{"compound": "Bi(TeO₃)F", "space_group": "P2₁/m, No. 11", "method": "r²SCAN shifted to the HSE06 gap with spin–orbit coupling", "refractive index n along [100] at λ = 589 nm": 1.88, "real part of the refractive index for E ∥ c at 589 nm": 2.06, "refractive index n along [010] at λ = 589 nm": 2.10}
{"compound": "Pd₄AgAu", "space_group": "P2/c, No. 13", "method": "DFT (r2SCAN)", "average Bader volume per Pd atom [Å^3]": 15.5, "average Bader volume per Ag atom [Å^3]": 15.2, "average Bader volume per Au atom [Å^3]": 17.2}
{"compound": "LiAsTe₂", "space_group": "Cc, No. 9", "method": "r²SCAN+rVV10", "Te 5p orbital occupancy per atom": 4.4, "occupied Te 5p band centre relative to the VBM [eV]": -2.19}
{"compound": "Rb₂HgTiS₄", "space_group": "Fddd, No. 70", "method": "r²SCAN+rVV10", "energy above the hull (EAH) [meV atom⁻¹]": 50, "energy of cohesion [eV per atom]": 3.68, "density ρ [g/cm3]": 3.91, "DFT+SOC formation energy [eV per atom]": -1.231}
{"compound": "LaNiPtAl₅", "space_group": "Imm2, No. 44", "method": "DFT (r2SCAN)", "reflectivity at 450 nm [%]": 55, "reflectivity at 550 nm [%]": 58, "reflectivity at 633 nm [%]": 52, "reflectivity at 650 nm [%]": 52}
{"compound": "LaAgO₃", "space_group": "Pbcm, No. 57", "method": "DFT (r2SCAN)", "band gap pressure coefficient [meV/GPa]": 10.5, "theoretical V(dE_g/dV) [eV]": -1.14, "theoretical dE_g^dir/d ln V [eV]": -1.14, "inverse volume compressibility [GPa]": 109}
{"compound": "Li₆CoFe(CO₃)₂(PO₄)₂", "space_group": "Pm, No. 6", "method": "hybrid DFT (HSE06)", "theoretical minimum vertical gap between the valence and conduction bands [eV]": 3.41}
{"compound": "Rh₂GeP", "space_group": "Pmc2₁, No. 26", "method": "DFT (r2SCAN)", "imaginary part of the interband dielectric function at 3 eV": 16, "imaginary part of the interband dielectric function at 5 eV": 12}